{"formula": "L12 TaRh3", "xc": "optPBE-vdW", "remark": "doubtful: it includes the strain energy of another functional's geometry", "energy of formation [eV per atom]": -0.59}
{"formula": "La3Rh2InGa2", "sg": "Amm2, orthorhombic", "xc": "LDA", "remark": "doubtful: it includes the strain energy of another functional's geometry", "energy of formation [eV per atom]": -0.65}